Simulation summary

When InGaPBi (space group Pmm2) is calculated with DFT-PBE, the density of states within about 0.2 eV of the Fermi level is 0.148 states/eV per atom.
We ran PW91 on TaSc (space group P4/mmm) and found that its density of states within about 0.2 eV of the Fermi level is 1.273 states/eV per atom.
We ran DFT-PBE on Pt₃Li (space group Pm3̄m) and found that its density of states within about 0.2 eV of the Fermi level is 0.573 states/eV per atom and its mean Fermi velocity is 5.223 10⁵ m/s.
Experimentally, MnTe (NiAs type, P63/mmc) at ambient pressure has an ordered moment of 5 μB (for Mn). When zinc-blende MnTe (P = 3 GPa) is calculated with DFT-PBE, the density of states within about 0.2 eV of the Fermi level is 0.554 states/eV per atom, the mean Fermi velocity is 2.253 10⁵ m/s, the spin polarisation near the Fermi level is -46.27 % and the largest spin moment on one atom is 4.245 μB.
When GeSiCSn (space group R3m) (shear strain of +3% between the [11̄00] and [112̄0] directions) is calculated with DFT-PBE, the density of states within about 0.2 eV of the Fermi level is 0.036 states/eV per atom, the energy relative to the unstrained cell is 3.679 meV/atom and the shear stress is 2.037 GPa.
We ran DFT-r2SCAN on SiSn (space group Pmma) (-0.75% biaxial strain in the (001) plane) (remark: doubtful) and found that its density of states within about 0.2 eV of the Fermi level is 0.041 states/eV per atom.
We ran DFT (LDA) on Zn₃GeO₄ (space group Cm) (keeping the Sn₃GeO₄ lattice) (remark: doubtful) and found that its density of states within about 0.2 eV of the Fermi level is 0.081 states/eV per atom.
When CuNi2Sn (space group Fm-3m) is calculated with TPSS, the density of states within about 0.2 eV of the Fermi level is 0.556 states/eV per atom and the mean Fermi velocity is 6.138 10⁵ m/s.
When MoReAg₂O₆ (space group R3̄) is calculated with DFT-PBE, the density of states within about 0.2 eV of the Fermi level is 0.290 states/eV per atom.
When NiPtCo₆ (space group P6̄m2) (under uniaxial strain of +1% in the [112̄0] direction) is calculated with DFT-PBEsol, the density of states within about 0.2 eV of the Fermi level is 0.704 states/eV per atom, the spin polarisation near the Fermi level is -51.34 %, the largest spin moment on one atom is 1.690 μB, the energy relative to the unstrained cell is 0.948 meV/atom and the uniaxial stress, positive in tension is 2.690 GPa.
We ran optB88-vdW on CuMg₂GeO₄ (space group Cm) (under uniaxial strain of -1.5% in the [001] direction) and found that its density of states within about 0.2 eV of the Fermi level is 0.298 states/eV per atom, its energy relative to the unstrained cell is 0.857 meV/atom and its uniaxial stress, positive in tension is -1.537 GPa.
We ran PW91 on a nanosheet of ReWS₄ and found that its density of states within about 0.2 eV of the Fermi level is 0.533 states/eV per atom.